DFT results

Mg3O8V2 (Cmce, #64), Rh at the vanadium position (Rh_V)
functional: the study of a defect (r²SCAN, against HSE06's band edges)
defect's formation energy in mid-gap, under the growth that favours it: 2.73 eV

ordered ZnTe0.75Se0.25 (P-43m, #215), Tl at the Zn position (Tl_Zn)
functional: the study of a defect (r²SCAN+rVV10, against HSE06's band edges)
defect's formation energy in mid-gap, under the growth that favours it: 1.03 eV

Pb8Zr5Ti3O24 (Pm), K on Pb's site
functional: the study of a defect (r²SCAN, against HSE06's band edges, with one trapped carrier's self-interaction removed)
defect's formation energy in mid-gap, under the growth that favours it: -0.60 eV

CaO5Si2 (P-1, #2), Al in an interstitial position (Al_i)
functional: the study of a defect (r²SCAN, against HSE06's band edges)
defect's formation energy in mid-gap, under the growth that favours it: 4.23 eV
interstitial's formation energy in mid-gap, from its element: 2.48 eV

ordered In0.75Al0.25P (P-43m, #215), Br in an interstitial position (Br_i)
functional: the study of a defect (r²SCAN, against HSE06's band edges, with one trapped carrier's self-interaction removed)
defect's formation energy in mid-gap, under the growth that favours it: 3.42 eV
interstitial's formation energy in mid-gap, from its element: 2.24 eV

InAsS4 (I-4), interstitial H
functional: the study of a defect (r²SCAN, against HSE06's band edges)
defect's formation energy in mid-gap, under the growth that favours it: 0.98 eV

O3SiZn (Ibam, #72), N in an interstitial position (N_i)
functional: the study of a defect (r²SCAN, against HSE06's band edges)
defect's formation energy in mid-gap, under the growth that favours it: 4.98 eV
interstitial's formation energy in mid-gap, from its element: 3.95 eV

rock-salt OZn (Fm-3m, #225), interstitial O (O_i)
functional: the study of a defect (r²SCAN, against HSE06's band edges)
defect's formation energy in mid-gap, under the growth that favours it: 3.00 eV
interstitial's formation energy in mid-gap, from its element: 1.90 eV

wadsleyite (Mg2O4Si), N at the O position (N_O)
functional: the study of a defect (r²SCAN, against HSE06's band edges)
defect's formation energy in mid-gap, under the growth that favours it: 2.60 eV

Ba3La4O9 (R3, #146), Li in an interstitial position (Li_i)
functional: the study of a defect (r²SCAN, against HSE06's band edges)
defect's formation energy in mid-gap, under the growth that favours it: -0.94 eV
interstitial's formation energy in mid-gap, from its element: -1.18 eV

SnSi2O6 (C2/c), interstitial As
functional: the study of a defect (r²SCAN, against HSE06's band edges)
defect's formation energy in mid-gap, under the growth that favours it: 2.59 eV
interstitial's formation energy in mid-gap, from its element: 2.59 eV

BeCd3O4 (Pmn21, #31), In at the Cd position (In_Cd)
functional: the study of a defect (r²SCAN, against HSE06's band edges)
defect's formation energy in mid-gap, under the growth that favours it: -1.28 eV
defect's formation energy in mid-gap on its cheapest site, under the growth that favours it: -1.28 eV

Ag2GeO3 (P212121), interstitial N
functional: the study of a defect (r²SCAN, against HSE06's band edges)
defect's formation energy in mid-gap, under the growth that favours it: 4.09 eV
interstitial's formation energy in mid-gap, from its element: 3.06 eV

La3O6Rh (R-3, #148), H in an interstitial position (H_i)
functional: the study of a defect (r²SCAN, against HSE06's band edges)
defect's formation energy in mid-gap, under the growth that favours it: 1.18 eV

Ag2GeSe2S (Cmc21), interstitial H
functional: the study of a defect (r²SCAN+rVV10, against HSE06's band edges)
defect's formation energy in mid-gap, under the growth that favours it: 1.18 eV

CdI2-type O2Pt, Sb at the Pt position (Sb_Pt)
functional: the study of a defect (r²SCAN+rVV10, against HSE06's band edges, with one trapped carrier's self-interaction removed)
defect's formation energy in mid-gap, under the growth that favours it: 0.48 eV

CeHf3O8 (P1, #1), La at the Ce position (La_Ce)
functional: the study of a defect (r²SCAN, against HSE06's band edges, with one trapped carrier's self-interaction removed)
defect's formation energy in mid-gap, under the growth that favours it: 0.71 eV

ordered W0.25Mo0.75Se2 (P-6m2, #187), vanadium at the W position
functional: the study of a defect (r²SCAN+rVV10, against HSE06's band edges)
defect's formation energy in mid-gap, under the growth that favours it: -0.06 eV

MgB9N (R-3m), Si on N's site
functional: the study of a defect (r²SCAN, against HSE06's band edges)
defect's formation energy in mid-gap, under the growth that favours it: 3.88 eV
defect's formation energy in mid-gap on its cheapest site, under the growth that favours it: 3.88 eV

M'-YTaO4 (P2/c), Cu on Y's site
functional: the study of a defect (r²SCAN, against HSE06's band edges)
defect's formation energy in mid-gap, under the growth that favours it: 0.98 eV

ordered Ge0.5Si0.5O2 (P3121, #152), Bi at the Ge position (Bi_Ge)
functional: the study of a defect (r²SCAN, against HSE06's band edges)
defect's formation energy in mid-gap, under the growth that favours it: 2.10 eV

Zn2Si2SbAs3 (C2), Ga on Si's site
functional: the study of a defect (r²SCAN, against HSE06's band edges)
defect's formation energy in mid-gap, under the growth that favours it: -0.16 eV
defect's formation energy in mid-gap on its cheapest site, under the growth that favours it: -0.16 eV

ordered ZnTe0.8Se0.2 (P3m1, #156), Sn at the Te position (Sn_Te)
functional: the study of a defect (r²SCAN+rVV10, against HSE06's band edges)
defect's formation energy in mid-gap, under the growth that favours it: 1.91 eV

AgAs2In3Te2 (P-4m2, #115), Ni in an interstitial position (Ni_i)
functional: the study of a defect (r²SCAN+rVV10, against HSE06's band edges)
defect's formation energy in mid-gap, under the growth that favours it: 1.56 eV
interstitial's formation energy in mid-gap, from its element: 1.19 eV

Cd3ZnTe4 (I-42m), Ag on Zn's site
functional: the study of a defect (r²SCAN+rVV10, against HSE06's band edges)
defect's formation energy in mid-gap, under the growth that favours it: 0.26 eV
defect's formation energy in mid-gap on its cheapest site, under the growth that favours it: 0.26 eV

monoclinic GaTe (C2/m, #12), S in an interstitial position (S_i)
functional: the study of a defect (r²SCAN+rVV10, against HSE06's band edges)
defect's formation energy in mid-gap, under the growth that favours it: 1.74 eV
interstitial's formation energy in mid-gap, from its element: 0.72 eV

AsInSeZn (R3m, #160), Na at the Zn position (Na_Zn)
functional: the study of a defect (r²SCAN+rVV10, against HSE06's band edges)
defect's formation energy in mid-gap, under the growth that favours it: 0.41 eV

O16Sn7Ti (Immm, #71), Co at the Sn position (Co_Sn)
functional: the study of a defect (r²SCAN, against HSE06's band edges)
defect's formation energy in mid-gap, under the growth that favours it: 1.69 eV

ilmenite-type O3TiZn, Li in an interstitial position (Li_i)
functional: the study of a defect (r²SCAN, against HSE06's band edges)
defect's formation energy in mid-gap, under the growth that favours it: 0.15 eV
interstitial's formation energy in mid-gap, from its element: -1.92 eV

Zn(N3)2 (P2_1/c), K at the Zn position
functional: the study of a defect (r²SCAN+rVV10, against HSE06's band edges, with one trapped carrier's self-interaction removed)
defect's formation energy in mid-gap, under the growth that favours it: 0.41 eV

MgN4Ta2 (Cmcm, #63), C in an interstitial position (C_i)
functional: the study of a defect (r²SCAN, against HSE06's band edges)
defect's formation energy in mid-gap, under the growth that favours it: -0.56 eV
interstitial's formation energy in mid-gap, from its element: -0.56 eV

tetradymite-type Bi2SeTe2 (R-3m, #166), Pd in an interstitial position (Pd_i)
functional: the study of a defect (r²SCAN+rVV10, against HSE06's band edges)
defect's formation energy in mid-gap, under the growth that favours it: 0.95 eV
interstitial's formation energy in mid-gap, from its element: 0.47 eV